DFT results

Compound  Space group  System  Method  Result
HfWO5  Pmc2_1  -  DFT-PBEsol  lattice constant a 3.527 Å; lattice constant b 11.29 Å; lattice constant c 6.014 Å; density 6.137 g/cm³; mean distance to the nearest neighbour 1.843 Å; mean distance from W to its 4 nearest neighbours 1.808 Å
CoNiSi4  P4/mmm  substitutional Zn on the Co site (Zn_Co), 1 in 4  DFT-PBEsol  lattice constant a 3.817 Å; lattice constant c 5.402 Å; mean distance from the doped site to its 8 nearest neighbours 2.446 Å; change in volume per atom 3.700 %
LaGaTe3  P3m1  -  PBE+D3(BJ)  lattice constant a 4.412 Å; lattice constant c 10.23 Å
2H-silicon  -  P at a substitutional site (P_Si), 1 in 36  DFT-r2SCAN  lattice constant a 3.832 Å; lattice constant c 6.288 Å; mean distance from the doped site to its 4 nearest neighbours 2.340 Å; change in volume per atom -0.623 %
InGa3As2Sb2  Pm  -  DFT-PBE  lattice constant a 7.490 Å; lattice constant b 4.305 Å; lattice constant c 7.499 Å
Pt8GeSi3  C2/m  -  DFT-r2SCAN  lattice constant a 8.241 Å; lattice constant b 11.18 Å; lattice constant c 4.121 Å; β of the conventional cell 94.62 °
WMoS2Se2  P3m1  -  PBE+D3(BJ)  lattice constant a 3.212 Å; lattice constant c 12.43 Å
Zr4VC5  R-3m  substitutional B on the C site (B_C) (site 2 of 3), 6.67% B  DFT-PBEsol  lattice constant a 3.244 Å; lattice constant c 39.46 Å; mean distance from the doped site to its 6 nearest neighbours 2.365 Å; change in volume per atom 0.655 %